Formula & Case & Method & Remark & Defect bond length d_H-In (shortest) [Å] & net μ$_{spin}$ [μ_B] \\
\hline
cubic In$_2$O$_3$ & complex of H at an interstitial site and the O vacancy (H$_{\mathrm{i}}$–V$_{\mathrm{O}}$), C1-symmetric defect with net charge +1 & r2SCAN & the H fills the vacancy & 2.054 & 0 \\